First-principles data

Chevrel-phase YMo6Se8
functional: r2SCAN
E_form: -0.8 eV per atom

Ta1−xAux (x = 0.5) (Im-3m), configurationally random alloy
functional: r2SCAN
remark: The cell didn't keep the structure that is given, since it was strained by 19%, so its values are those of a distorted form
E_form: 0.0 eV per atom